Calculated properties

Cs3FeS3 [R3m] by r²SCAN → highest magnetic moment on any atom 3.52 μ_B, magnetization 0.00 T, magnetic energy difference ΔE = E_other − EFM (lowest-energy other order) -11 meV per magnetic atom
scacchite (MnCl2) [R-3m] by r²SCAN+U+rVV10 → highest magnetic moment on any atom 4.50 μ_B, magnetization 0.00 T, magnetic energy difference ΔE = E_other − EFM (lowest-energy other order) -1 meV per magnetic atom
La₂Mn₂SiO₇ [P-42₁m] by r²SCAN → highest magnetic moment on any atom 3.58 μ_B, magnetization 0.00 T, magnetic energy difference ΔE = E_other − EFM (lowest-energy other order) -146 meV per magnetic atom
CrO3 [P-1] by r²SCAN+U+rVV10 → highest magnetic moment on any atom 0.79 μ_B, magnetization 0.00 T, magnetic energy difference ΔE = E_other − EFM (lowest-energy other order) -14 meV per magnetic atom